{"compound": "ZrTeSeS", "space_group": "P21/m", "method": "r2SCAN+rVV10", "ρλ along the worst axis [×10⁻¹⁶ Ω m²]": 879}
{"compound": "Ni4 Sm1 Sn2", "space_group": "I4/mcm, tetragonal", "method": "r2SCAN", "ρλ along the worst axis [×10⁻¹⁶ Ω m²]": 17.4}
{"compound": "Al1 Ce1 Pd1", "space_group": "P-62m, hexagonal", "method": "r2SCAN", "ρλ along the worst axis [×10⁻¹⁶ Ω m²]": 28.6, "transport spin polarisation [%]": -33}
{"compound": "Ba2 Rh3", "space_group": "Cmce, orthorhombic", "method": "r2SCAN", "ρλ along the worst axis [×10⁻¹⁶ Ω m²]": 158}
{"compound": "Mg5Pd2", "space_group": "Ibam", "method": "r2SCAN", "ρλ along the worst axis [×10⁻¹⁶ Ω m²]": 14.6}
{"compound": "Al1 Ni1 Yb1", "space_group": "P-62m, hexagonal", "method": "r2SCAN", "ρλ along the worst axis [×10⁻¹⁶ Ω m²]": 21.0}
{"compound": "Ca1 In6 Pt1", "space_group": "P4/mmm, tetragonal", "method": "r2SCAN", "ρλ along the worst axis [×10⁻¹⁶ Ω m²]": 20.6}
{"compound": "As4 Ir1 La2 Pt3", "space_group": "P-4m2, tetragonal", "method": "r2SCAN", "ρλ along the worst axis [×10⁻¹⁶ Ω m²]": 51.9, "transport spin polarisation [%]": 23}